First-principles data

We ran r²SCAN on rhombohedral Na4 P2 Sr1 in #166 and found that its cell volume per atom is 24 A^3/atom.
When Lu2Mn2O5 in Cmcm is calculated with r2SCAN+U, the cell volume per atom is 12 A^3/atom.